rhombohedral LaCuO₃, substitutional radium on the lanthanum site (Ra_La), 12.5% Ra; BEEF-vdW (remark: doubtful); average DOS within approximately ±0.4 eV of the Fermi level: 0.302 states/eV per atom
MgTaPt2 (space group P4/mmm), (110) surface, 8.1 Å film; r2SCAN meta-GGA; E_surf: 2.07 J/m2
Ta₂Nb₄Si₅ (space group No. 15), substitutional zirconium on the tantalum site (Zr_Ta), 1 in 8; r2SCAN meta-GGA; length of lattice vector a: 9.480 Å; lattice constant b: 16.78 Å; c-axis lattice parameter: 5.227 Å; mean distance between the dopant and its 8 nearest neighbours: 2.677 Å; ΔV_atom/V_atom: 0.697 %
MoCuAl2 (space group Cmmm), neutral Al vacancy, 32-atom cell; HSE06 hybrid DFT; average DOS within approximately ±0.4 eV of the Fermi level: 0.299 states/eV per atom
Sc₂RuPd (space group No. 123); SevenNet-0 (machine-learned potential); volume: 17.3 Å³/atom
Nb₃Au₂ (space group No. 139); r2SCAN meta-GGA; average DOS within approximately ±0.4 eV of the Fermi level: 0.624 states/eV per atom
RuNi4 (space group I4/m), neutral Ni vacancy, 30-atom cell; r2SCAN meta-GGA; average outward relaxation of the first-neighbor shell around the defect: -0.032 Å; maximum displacement of a host atom from its unrelaxed position: 0.048 Å
Na₃LiPo₄Se₄S₄ (space group No. 21); PET-MAD-S 1.6 (machine-learned potential); Voigt–Reuss–Hill shear modulus: 22.26 GPa; Hill-averaged Young's modulus: 57.42 GPa; largest normal-mode wavenumber at the simulation cell's Brillouin-zone center: 252.2 1/cm; excess enthalpy over a mechanical mixture of I4̄m2 NaPoSeS and I4̄m2 LiPoSeS: 1.856 meV atom⁻¹; ν (Hill average): 0.290; v_L (polycrystal): 3.659 km s⁻¹
Ti₂ZnAl(110) slab (space group No. 123), 5.9 Å film; r2SCAN meta-GGA; mean nearest-neighbor separation: 2.747 Å; z_max − z_min of the slab's atomic positions: 4.041 Å; separation of the closest pair of atoms: 2.689 Å
Ir₂PdGa₃(110) slab (space group No. 123), 10.3 Å film; r2SCAN meta-GGA; mean nearest-neighbor separation: 2.553 Å; z_max − z_min of the slab's atomic positions: 9.207 Å; separation of the closest pair of atoms: 2.507 Å
Hf₂ZrS₃Se₃ (space group No. 157), 2D form, 2 layers; HSE06+D3; hole eff. mass (directional harmonic avg.): 0.222 m₀
NiAu₄Cu₃Sn₄ (space group No. 47), neutral tin interstitial (Snᵢ), 24-atom cell; WC; average DOS within approximately ±0.4 eV of the Fermi level: 0.373 states/eV per atom
TiIrCoSi (space group No. 216), substitutional magnesium on the titanium site (Mg_Ti), 12.5% Mg; r2SCAN+rVV10 (remark: not the ground state); total magnetic moment per cell: 14 μB; highest spin moment of any atom: 1.547 μB
Mg₂ZrIr₃(010) slab (space group No. 65), 6.7 Å film; HSE06 hybrid DFT; calculated energy gap: 0.00 eV
BaNiO₃ (space group No. 186), substitutional aluminum on the nickel site (Al_Ni), 1 in 6; HSE06 hybrid DFT (remark: doubtful: the cell isn't fully relaxed); calculated largest gap near E_F: 2.504 eV; calculated HOMO-LUMO gap: 0.657 eV; total magnetic moment per cell: 1 μB; highest spin moment of any atom: 0.180 μB
Ag₃Cu (space group No. 129), neutral vacant copper site (Va_Cu), 32-atom cell; r2SCAN meta-GGA; average outward relaxation of the first-neighbor shell around the defect: -0.077 Å; maximum displacement of a host atom from its unrelaxed position: 0.200 Å
TaVB₃ (space group No. 63); TM (remark: doubtful: it includes the strain energy of another functional's geometry); ΔH_f: -0.85 eV/atom
Ca₃InN₃ (space group No. 176); r2SCAN+SOC; calculated energy gap: 0.90 eV
Ag₃CuCo₂Sn₂ (space group No. 166), neutral vacant cobalt site (Va_Co), 32-atom cell, from the pure elements; r2SCAN meta-GGA (remark: doubtful); ΔE_f: -0.44 eV
chalcopyrite CuGaSe₂, substitutional titanium on the copper site (Ti_Cu), 1 in 8; HSE06 hybrid DFT (remark: doubtful: the moment doesn't fit the electron count, so bands are partly filled on this k-mesh); calculated largest gap near E_F: 0.960 eV; calculated HOMO-LUMO gap: 0.000 eV; total magnetic moment per cell: 2 μB; highest spin moment of any atom: 1.582 μB; vs lab value: undoped CuGaSe2 (I-42d): band gap = 1.68 eV (bulk)
YSc2InN4 (space group Imma); HSE06 hybrid DFT; calculated largest gap near E_F: 1.896 eV; calculated HOMO-LUMO gap: 1.896 eV
Ta₅MoN₆ (space group No. 174), neutral vacant nitrogen site (Va_N), 36-atom cell, from the pure elements; HSE06 hybrid DFT (remark: doubtful: it includes the strain energy of another functional's geometry); ΔE_f: 2.38 eV
Pb₅Sn₂Se₇ (space group No. 71), neutral antisite tin on the selenium sublattice (Sn_Se) (site 4 of 4), 28-atom cell; DFT-LDA (remark: doubtful); total magnetic moment per cell: 0.000 μB; highest spin moment of any atom: 0.000 μB
Y₂CoAl (space group No. 123), substitutional germanium on the aluminum site (Ge_Al), 1 in 8; HSE06 hybrid DFT; energy of substitution: -0.69 eV